Crystal; Symmetry; Case; Theory; Remark; Result
gas-phase reaction Ta(NtBu)(NEt2)3 → Ta(NtBu)(NHEt)(NEt2)2 + C2H4; -; -; PBE0-D3(BJ); -; "imaginary frequency of the transition state (absolute value) 735 cm^-1; transition-state C-H bond length (bond being broken) 1.753 angstrom; transition-state N-C bond length (bond being broken) 1.558 angstrom; RTS(N-H) for bond formation 1.129 angstrom"
a-SiO₂ with OH:Si = 1:6 (Si₃₆O₇₅H₆ cell); -; reaction Si-O + H2 → Si-H + H-O of one molecule with one Si-O bond, one representative site, d(Si–O) = 1.61 Å, ∠Si–O–Si = 157°, attacked Si bound to 4 O, leaving O to 2 Si; transition-state theory on r2SCAN+rVV10; "not checked against measurements; the glass is a bond-switching model; no tunnelling or back reaction"; "base-10 logarithm of the ZPE-inclusive rate prefactor in s⁻¹ at 25 °C 11.8; base-10 logarithm of the unimolecular rate constant in s⁻¹ for reaction of the pre-reactive complex at 400 °C -5.2; reaction rate per bond at 400 °C in equilibrium with a gas reservoir at 1 bar (log10 of the value in s⁻¹) -13.9; base-10 logarithm of the ZPE-inclusive rate prefactor in s⁻¹ at 400 °C 11.6; base-10 logarithm of the unimolecular rate constant in s⁻¹ for reaction of the pre-reactive complex at 900 °C 1.8; reaction rate per bond at 900 °C in equilibrium with a gas reservoir at 1 bar (log10 of the value in s⁻¹) -5.2"
surface-bound AlF₃ on aluminum-terminated Al₃Ta(110); -; -; detailed balance with unit sticking on r2SCAN+rVV10//rev-vdW-DF2; the same calculation in rev-vdW-DF2 missed its lab check on binding energies; "log10 k_des(200 °C) in s⁻¹ -11.1; log10 k_des(300 °C) in s⁻¹ -6.3; log10 k_des(400 °C) in s⁻¹ -2.9"
polar Pca2₁ phase of Hf₀.₅Zr₀.₅O₂ with 6.25 cat.% Ga and compensating vacancies on 1.56% of O sites; -; (111) layer strained biaxially by +2%, random alloy modelled by a single Hf₁₅Zr₁₅Ga₂O₆₃ SQS, no domain walls, long axis as 1 and polarization direction as 3, fluorite taken as the nonpolar reference; r2SCAN+rVV10; functionals disagree widely; "e33^clamped-ion 0.55 C/m²; internal-strain part of the piezoelectric stress constant e33 -1.97 C/m²"
third transition state in the aqueous cleavage of the Si-C bond of Si(OH)F2-CH3 (a cluster model of a low-k organosilicate) by HF2⁻; -; "3 further explicit waters, etchant at 1 mol/L, associative path; at this point: 3 H transfers"; B3LYP-D4/C-PCM; -; "silicon–carbon separation along the bond to the leaving group 1.917 angstrom; imaginary frequency magnitude 512 cm^-1"
gas-phase dissociative electron attachment e⁻ + RuCpMe(CO) → RuMe(CO)⁻ + Cp; -; -; r2SCAN-D4//ωB97X-D3(BJ); "not checked against measurements; a ground state's spin is unsure"; thermodynamic threshold energy at 0 K 2.47 eV
CH₂ adsorbed on CH₃-precovered Rh(111) with 6.0 CH₃ per nm²; -; surface cell area 1.01 nm²; RPBE//rev-vdW-DF2; "the same calculation in rev-vdW-DF2 missed its lab check on clean surfaces; the search may have missed a lower arrangement of the layer"; "formation energy relative to CH₄(g) and H₂(g) 1.38 eV; shift in adsorption energy vs. the clean surface (positive if weaker) 0.19 eV"
Ga,Sc-codoped polar orthorhombic (Pca2_1) ZrO₂ with Ga on 3.12% and Sc on 3.12% of the cation sites and compensating vacancies on 1.56% of the O sites; -; zero stress, single Zr₃₀GaScO₆₃ SQS, single domain, axis 1 ∥ long axis, axis 3 ∥ P (fluorite reference); DFT-LDA; not checked against measurements; "stiffness matrix element C11 369 GPa; stiffness matrix element C22 389 GPa; stiffness matrix element C33 383 GPa; stiffness matrix element C23 135 GPa; stiffness matrix element C13 124 GPa; stiffness matrix element C12 158 GPa"
phosphosilicate glass (P/Si molar ratio 0.125, simulated as Si₃₂P₄O₇₄); -; one Cl2 molecule, min.-energy site, 1 cell, d(center–nearest atom) = 3.07 Å in pristine glass, min. contact d(Cl···O) = 3.00 Å; rev-vdW-DF2 on r2SCAN+rVV10 geometries; "not checked against measurements; the glass is a bond-switching model"; E(host + dissolved gas) − E(host) − E(free gas) -0.56 eV
TiN(001)/amorphous HfO₂/TiN(001) with an excess of 5.2 O atoms nm⁻²; -; "Hf atom (bonded to 6 O at 1.98 to 2.21 Å; 2.1 Å from the defect's centre; 5.4 Å into the amorphous HfO2 from the electrode's outer plane) at an O vacancy (4.2 Å into the amorphous HfO2 from the electrode's outer plane) in a stack"; r2SCAN ΔSCF; "atoms' shifts narrowly missed their lab check; one small model of the interface; the stack has a lower, rebuilt form; includes a wider rearrangement of the stack; the shift's zero is unsure by a few tenths of an eV; the frozen core made Hf's shifts 21% too large in test molecules"; ΔBE(Hf 4f) vs. the defect-free a-HfO₂ average at 3–5.5 Å from the metal -0.14 eV
H-elimination step cyclo[C(CH₂CH₃)CH₂CH₂CH₂CH₂]* → cyclo[C(CH₂CH₃)CH₂CH₂CH₂CH]* + H* on an Ir(211) slab; -; -; rev-vdW-DF2; -; "breaking C-H bond distance at the TS 1.35 angstrom; TS imaginary mode frequency with a frozen slab (absolute value) 285 cm^-1; transition-state net Bader charge of the adsorbate 0.10 e; ΔZPE‡ (forward) -0.10 eV"
polar Pca2₁ phase of ZrO₂ with 3.12 cat.% Ba and compensating vacancies on 1.56% of O sites; -; in-plane lattice fixed to the polar phase's (001) plane at 0% biaxial strain, most stable orientation of this phase, one Zr₃₁BaO₆₃ special quasirandom structure; HSE06 on r2SCAN+rVV10 geometries; not checked against measurements; calculated electronic band gap (counting any defect levels) 5.29 eV
wurtzite Al0.75Sc0.25N with Zr on 6.25% of the cation sites and compensating vacancies on 2.08% of the cation sites; -; (0001) film at +1% biaxial strain, one quasi-random Al32Sc12Zr3N48 cell, single domain; DFT-LDA; the same calculation in r2SCAN+rVV10 missed its lab check; substrate-clamped piezoelectric constant d33,f in the out-of-plane direction 19.45 pm/V
gaseous SnF2Cl2; -; name: dichlorodifluorotin; binary-encounter-Bethe (BEB) theory on Hartree-Fock orbitals with an ωB97M-V threshold; -; maximum total electron-impact ionization cross section 9.98 Å²
WC; P-6m2; Mn migration by the vacancy mechanism, on W's site, paired with a vacancy of W; PBEsol on r2SCAN geometries; the same calculation in r2SCAN missed its lab check; diffusion activation energy at constant vacancy concentration 3.86 eV
one V atom on free-standing graphene with a six-atom hole (one ring); -; -; r2SCAN+rVV10; this method missed its lab check; "depth of the deepest binding site below the free-atom energy (positive if bound) 7.14 eV; most favorable site energy measured from bulk vanadium -2.23 eV; energy of the lowest-energy site referenced to the adatom on the pristine sheet -6.06 eV"
SiH2Cl2 adsorbed on bare β-Ga2O3(010); -; coverage 0.73 per nm², reacted: split into SiH2 (on O) and 2 × Cl (on Ga), 2 Si-Cl bonds opened; HSE06-D3//r2SCAN+rVV10; "not checked against measurements; the surface is metastable, as it has a lower form; other products may be lower"; energy change on reactive adsorption of the gas-phase molecule (negative if exothermic) -4.16 eV
sinoite (disilicon dinitride oxide); -; substitutional tantalum impurity at the silicon site (Ta_Si); r2SCAN meta-GGA; this charge state isn't settled; "Bader charge on Ta for defect charge state q = +1 2.71 e; Bader charge on Ta for defect charge state q = 0 2.33 e; Bader charge on Ta for defect charge state q = -2 2.05 e; Bader charge on Ta for defect charge state q = -4 1.91 e"
bare monoclinic HfO2(-111); -; ordered monolayer of the phosphonic acid C6H6F9O3P (R-PO(OH)2 → RPO3H* + H*, R = 1H,1H,2H,2H-perfluorohexyl, H* on a surface anion); rev-vdW-DF2; "this kind of calculation missed its lab check; at one density or more, protons moved, so the layer isn't quite the equation's product"; surface coverage giving the lowest energy per molecule, out of 2.29 and 3.44 2.29 molecules/nm²
the gas-phase dissociative electron attachment e⁻ + AlCl3(OH2) → AlCl3⁻ + H2O; -; -; PBE0-D3(BJ)//ωB97X-D3(BJ); not checked against measurements; thermodynamic threshold energy at 0 K -0.34 eV
diamond cubic Si; Fd-3m; Sb on Si's site next to interstitial F, in its lowest form at each charge; HSE06 hybrid DFT; the pair may not be bound; "formation energy change ΔE_form at the VBM for defect charge +2 and a -1.5% hydrostatic change in cell volume 238 meV; formation energy change ΔE_form at the VBM for defect charge +2 and a +1.5% hydrostatic change in cell volume -231 meV; formation energy shift for q = +2 at EF = EV under -2% in-plane biaxial strain on (001), energetically preferred orientation 575 meV; formation energy shift for q = +2 at EF = EV under +2% in-plane biaxial strain on (001), energetically preferred orientation -61 meV; formation energy at -1% strain under [110] uniaxial stress relative to the unstrained crystal, charge state +2, energetically most favourable orientation, Fermi level at the valence band maximum 195 meV; formation energy at +1% strain under [110] uniaxial stress relative to the unstrained crystal, charge state +2, energetically most favourable orientation, Fermi level at the valence band maximum -58 meV"
a-InZnO (In:Zn = 1:2); -; "O atom (bonded to 1 In and 3 Zn; 2.93 Å from the defect) at an O vacancy holding two H (charge +2; as one H on metal and a hydroxyl; the missing O was bonded to 2 In and 2 Zn; nearest metals Zn at 1.9 Å, In at 2.0 Å, In at 2.3 Å, Zn at 3.0 Å and Zn at 3.5 Å)"; LAK on r2SCAN geometries; "such values missed their lab check; a learned potential made the glass"; ¹⁷O NMR quadrupolar coupling parameter C_Q 2.33 MHz
amorphous Si₃N₄ with 4.3×10¹⁴ cm⁻² NH₂ and 4.3×10¹⁴ cm⁻² NH; -; inhibitor layer of isopropanol (bound by iPrOH → C3H7O* + H*, opening a bond of the surface), 1.16 nm² supercell; r2SCAN+rVV10; "this method missed its lab check on layers' densities and losses; one more molecule would fit; one patch of a glass that a learned potential made; sensitive to the site; the slab has a lower form; this layer may not form"; "reaction energy per added molecule from 0.9 to 1.7 per nm² -1.60 eV; reaction energy per added molecule from 1.7 to 2.6 per nm² -0.85 eV"
intermediate in the aqueous cleavage of the Ga-O bond of Ga(OH)2(H2O)-OZn(OH)(H2O)2 (a cluster model of an oxide of In, Ga, Zn or Sn, such as IGZO or ITO) by F⁻; -; "3 further explicit waters, etchant at 1 mol/L, a path on which the metal first binds the new group; at this point: with the bond whole and a new group other than water on the metal"; ωB97M-V/SMD//B3LYP-D4; -; "bond order (Wiberg) of the Ga–O linkage to the departing fragment 0.54; IAO-derived charge of the gallium center 1.32 e; partial charge on the leaving oxygen from intrinsic atomic orbital analysis -0.97 e; Wiberg index of the Ga–F bond just formed 0.42"
the gas-phase ligand exchange Pt(acac)2 + Zn(C2H5)2 → Pt(C2H5)(acac) + Zn(C2H5)(acac); -; acac: acetylacetonate; ωB97X-D3(BJ); a species has a lower, rearranged form; "new Pt–C bond length in the first product 2.01 angstrom; Pt–C Mayer bond order in the first product (new bond) 0.95; Pt Hirshfeld charge (first product) 0.25 e"
bare TiN(100); -; benzaldehyde adsorbed, 1.16 nm² cell, gas at 10 Pa; transition-state theory on r2SCAN+rVV10; not checked against measurements; log10 of the equilibrium fractional coverage of the molecular (non-dissociated) precursor state at 250 °C, ignoring its reactions 0.0
methylated amorphous SiO₂ with 2.8 × 10¹⁴ Si-CH₃/cm² and 1.4 × 10¹⁴ OH/cm² (SiOCH model); -; reaction O-H* + HfCp2Me2 → O-Hf(C5H5)Me2* + CpH (HfCp2Me2 = bis(cyclopentadienyl)dimethylhafnium), 1.45 nm² supercell, gas pressure 10 Pa; transition-state theory on HSE06-D3(BJ)//r2SCAN+rVV10; "r2SCAN+rVV10 missed its lab check on sticking probabilities; one patch of a glass that a learned potential made; the slab may have a lower form; with estimated vibrations"; lg(k/s⁻¹) for the reaction starting from the adsorbed state, 250 °C -0.1
Ru_4 cluster on the clean RuAl(110) surface; -; lowest-energy structure found, unreacted with the surface; r2SCAN+rVV10; "this method missed its lab check; the program warned about an electronic state; the slab's magnetism may be an artefact"; "Eb = [n E_adatom/slab − E_cluster/slab − (n − 1) E_slab]/n 0.47 eV; binding energy of one atom to the rest of the adsorbed cluster, relative to an isolated adatom (positive if bound) 1.22 eV; energy per metal atom referenced to the bulk phase of the metal 1.11 eV; E_bind per atom, free-atom reference (positive = stable) 5.56 eV; splitting energy into 2-atom + 2-atom adsorbed clusters 1.18 eV"
zinc-blende GaAs; F-43m; interstitial Zn, in the lowest form on its migration path; r2SCAN meta-GGA; this method missed its lab check; principal value of the isotropic elastic dipole tensor, P, for q = +2 and EF = E_VBM (positive = expansive) 8.5 eV
pristine Ru(0001); -; "band of the Ru-B stretch of B bonded to two Cl and three Ru (mixed with the skeletal bend at B bonded to two Cl and three Ru; one mode per cell) at the reacting site after the step BCl3 → BCl2* + Cl*, cell area 1.0 nm²"; DFT (PBEsol); the product may have lower forms; mean bond distance of the stretching bonds 2.179 angstrom
O₂ adsorbate on Co(0001); -; -; rev-vdW-DF2; some starts fell apart, so it may be short-lived; "shortest adsorbate-to-substrate O–Co bond distance 1.95 angstrom; O–O bond distance in the adsorbate 1.34 angstrom"
Au substituted at the Ta position in non-crystalline Ta₅₀N₃₂O₁₈; -; mean of the per-site values; r2SCAN meta-GGA; "not checked against measurements; a learned potential made the glass; only 2 sites gave a value; sites were chosen for an easy hop of the host's atom"; jump barrier into an adjacent tantalum vacancy 2.09 eV